Ir(111), with a quarter layer of O in fcc hollows (2×2), surface Ir atom (bonded to 9 Ir, and to Cl of the adsorbate; 1.2 Å below the adsorbate-free surface's top heavy atom) beside intact adsorbed SiCl2, coverage 0.98 per nm² / r2SCAN on r2SCAN+rVV10 geometries (remark: a bond of the surface opens) / ground-state q_Bader(Ir): 0.07 e / Bader charge on Ir in the core-hole state, including the charge of the hole: -0.09 e